Calculated properties

Crystal; Symmetry; Case; Method; Shortest Au–S bond length, q = 0 [Å]; off-center displacement of Au (charge state 0) [Å]; Shortest Au–S bond length, q = -1 [Å]; off-center displacement of Au (charge state -1) [Å]; Shortest Au–Ge bond length, q = -3 [Å]; off-center displacement of Au (charge state -3) [Å]
Ge4Se3S; P-1; Au on Ge's site, an ordered alloy, on the 2i site with 1 S + 2 Se neighbours at a mean 2.53 Å; DD-RSH-CAM; 2.36; 0.84; 2.43; 0.84; 2.54; 0.35